First-principles data

Q: What does PBEsol give for K2CdSiTe4 (Fmm2, No. 42)?
A: The direction-averaged hole mass m_h (harmonic mean) is 0.587 m_0 and the E_rel (reference: I-42m ordering, 100% unlike pairs) is 25.29 meV per atom.

Task: estimate the WC result for Sc2S2Se (Immm, No. 71) (+1.5% shear, axes [001] and [100]).
Answer: direction-averaged hole mass m_h (harmonic mean) 0.323 m_0

Q: What does r2SCAN give for C18H16Cl2N4Pd (P-1, No. 2) (at 1 gigapascals) (remark: doubtful)?
A: The direction-averaged hole mass m_h (harmonic mean) is 6.468 m_0.

Task: estimate the rVV10 result for C2H8CdI2N4O2 (P2_1/c, No. 14) (remark: doubtful).
Answer: direction-averaged hole mass m_h (harmonic mean) 2.119 m_0